Task: estimate the r2SCAN-D4//ωB97X-D3(BJ) result for the product complex (PC) for ZrF4 + HBr → ZrBrF3 + HF (protolysis, gas phase) (2S+1 = 1) (remark: not checked against measurements).
Answer: enthalpy minus the summed enthalpies of the isolated reactants, all at 298 K -13.1 kJ/mol

Q: What does r2SCAN give for a H–C defect pair (H_i–C_Si) in alpha-quartz silicon(IV) oxide in P3_221 (total magnetic moment 1 μB for q = 0 and 0 μB for q = -1, metastable configuration at q = 0) (remark: one charge is never the lowest (negative U); such values missed their lab check)?
A: The relaxation energy in charge state 0, from the equilibrium geometry of charge state -1 is 2.10 eV, the mean number of phonons emitted (Huang–Rhys factor) on relaxing in charge state 0 from the charge -1 geometry is 19, the energy of the effective phonon mode at charge 0, 1D configuration coordinate for the 0/-1 transition is 108 meV, the relaxation energy in charge state -1, from the equilibrium geometry of charge state 0 is 2.87 eV, the mean number of phonons emitted (Huang–Rhys factor) on relaxing in charge state -1 from the charge 0 geometry is 30 and the energy of the effective phonon mode at charge -1, 1D configuration coordinate for the 0/-1 transition is 92 meV.

Q: What does HSE06 on r2SCAN geometries give for an O atom (bonded to 2 In and 2 Ga; to 1 In and 2 Ga without the defect; 3.93 Å from the defect) at an O vacancy (charge +2; the missing O was bonded to 3 In and 1 Ga; nearest metals In at 2.3 Å, In at 2.3 Å, Ga at 2.5 Å, In at 2.9 Å and Ga at 3.6 Å) in amorphous In-Ga mixed oxide with a molar In-to-Ga ratio of 1:2 (remark: such values missed their lab check; a learned potential made the glass; includes a lasting rearrangement of the glass)?
A: The ¹⁷O C_Q is 2.84 MHz.

Q: What does B3LYP-D4/C-PCM give for the sixth transition state in the aqueous oxidation of the In-P bond of In(OH)2(H2O)-PH2 (a cluster model of InP) by H2O2 (2 further explicit waters, etchant at 1 mol/L, multistep oxidation; at this point: In-P breaks and H transfer)?
A: The d(In–P) for the bond to the leaving group is 3.452 Å and the magnitude of the imaginary vibrational frequency is 46 1/cm.

Task: estimate the RPBE//rev-vdW-DF2 result for the splitting of surface-bound HI into hydrogen and iodine adatoms on the (111) face of iridium precovered with 7.8 chlorine atoms per square nanometer (1.03 nm² surface supercell) (remark: the layer rearranges into a higher form than its reference, and a lower one may exist; the search may have missed a lower arrangement of the layer; the reactant is unbound in this method, so this means little).
Answer: activation energy from the adsorbed reactant 0.26 eV

Q: What does r2SCAN give for Be on Ga's site next to interstitial F in wurtzite GaN in P63mc (charge 0, C1 symmetry)?
A: The F-N bond distance at the defect site is 1.534 Å, the Be-F bond distance at the defect site is 1.622 Å and the net spin magnetic moment is 0 μB.

Q: What does r2SCAN+rVV10 give for the band of the antisymmetric N-C stretch of CH3 bonded to N (mixed with the rock of CH3 bonded to N; 3 modes per cell) at the reacting site after the step C-H* + Hf(NMe2)4 → C-Hf(NMe2)3* + HNMe2 on H-terminated diamond(111) (one H per surface C atom) (0.9 nm² supercell) (remark: the product may have lower forms)?
A: The harmonic vibrational frequency (intensity-weighted average) is 1159 1/cm and the harmonic vibrational frequency upon H-to-D isotopic substitution is 1155 1/cm.

Task: estimate the transition-state theory on RPBE with rev-vdW-DF2's prefactor result for isolated Na_ad on θ-TaN(0001) (clean, Ta termination) (remark: the same calculation in r2SCAN+rVV10 missed its lab check on barriers; only a scale, as the barrier is under 3 kT).
Answer: k_hop per path along the easiest direction (T = 25 °C) 7.6e+11 s⁻¹, k_hop per path along the easiest direction (T = 100 °C) 9e+11 s⁻¹, k_hop per path along the easiest direction (T = 250 °C) 1.1e+12 s⁻¹ and k_hop per path along the easiest direction (T = 400 °C) 1.2e+12 s⁻¹

Task: estimate the harmonic transition-state theory on RPBE//rev-vdW-DF2 result for the reaction AlH(CH3)2* → AlH(CH3)* + CH3* on Al/Ni-terminated NiAl(110) precovered with 7.5 Cl per nm² (0.94 nm² surface supercell) (remark: the layer rearranges into a higher form than its reference, and a lower one may exist).
Answer: log₁₀ of the forward rate constant kf (s⁻¹) at 200 °C 8.3, log₁₀ of the forward rate constant kf (s⁻¹) at 300 °C 9.0 and log₁₀ of the forward rate constant kf (s⁻¹) at 400 °C 9.5

Q: What does RPBE on rescaled r2SCAN geometries give for a free-standing 1.16 nm thick (110) film of Ta2Si in I4/mcm (11 atomic layers, both faces Ta-terminated and cut 0.75 Å above the next Si layer) (remark: this method missed its lab check on elements' work functions)?
A: The Φ is 3.87 eV.

Q: What does ωB97X-D3(BJ) give for the gas-phase abstraction reaction between Cu(Me-amd) and oxygen atoms producing Cu(CH3NC(CH2)NCH3) plus OH (Me-amd: N,N'-dimethylacetamidinate)?
A: The entropy change of the reaction at 298 K and 1 bar is 17.3 J/(mol K) and the ZPE contribution to the enthalpy of reaction is -14.1 kJ/mol.

Q: What does PBEsol on rescaled r2SCAN geometries give for an interstitial He atom (He_i) in ruthenium monosilicide (RuSi) in Pm-3m (lowest-energy site, He coordinated by 1 Si and 1 Ru, relative to He gas) (remark: not checked against measurements)?
A: The solution energy without ZPE correction is 5.92 eV and the dissolution energy with r2SCAN zero-point correction is 6.05 eV.

Task: estimate the PBEsol result for randomly located oxygen interstitial defects (O_i) in titanium monosilicide (TiSi) in Pnma (12.0 defects per 100 lattice sites) (remark: a cell changed shape, which a film might not allow).
Answer: ρ 4.22 g/cm^3 and ΔV/V0 vs. the defect-free crystal with equal site count (uncertainty ≥ 0.5 percentage points) 8.1 %

Task: estimate the HSE06 result for a Zr–Mg defect pair (ZrSc–MgSc) in cubic scandium sesquioxide (ground-state configuration in each charge state) (remark: the pair may not be bound; not checked against measurements).
Answer: thermodynamic transition level ε(0/-2) relative to the valence band maximum at a hydrostatic volumetric strain of -1.5% 5.472 eV, thermodynamic transition level ε(0/-2) relative to the valence band maximum at a hydrostatic volumetric strain of +1.5% 5.375 eV, Ev-referenced 0/-2 charge-state transition energy at -2% biaxial strain in the (001) plane, most favourable orientation 5.431 eV, Ev-referenced 0/-2 charge-state transition energy at +2% biaxial strain in the (001) plane, most favourable orientation 5.263 eV, ε(0/-2) − E_VBM for the lowest-energy orientation under [110] uniaxial stress at -1% strain 5.416 eV and ε(0/-2) − E_VBM for the lowest-energy orientation under [110] uniaxial stress at +1% strain 5.387 eV

Q: What does PBEsol give for the band of the Mo-C stretch of C bonded to Mo and O (the higher in wavenumber of 2 such; one mode per cell) at the reacting site after the step Mo(CO)6 → Mo(CO)5* + CO on hydroxylated m-HfO2(-111) surface (OH coverage: 2.3 nm⁻² terminal, 2.3 nm⁻² bridging) (1.3 nm² supercell) (remark: the product may have lower forms)?
A: The d_avg of the bonds involved in the stretching mode is 1.966 Å.

Task: estimate the LAK on r2SCAN geometries result for an O atom (bonded to 2 In, 1 Ga and 1 Zn; 2.79 Å from the defect) at two interstitial H from a split H2 (charge 0; as one H on metal and a hydroxyl; the metals nearest to either H are Zn at 1.6 Å, Ga at 2.4 Å, Zn at 2.5 Å, Ga at 2.6 Å and Zn at 2.7 Å) in low-density non-crystalline InGaZnO4 (mass density 5.53 g/cm³) (remark: such values missed their lab check; a learned potential made the glass).
Answer: ¹⁷O C_Q 1.82 MHz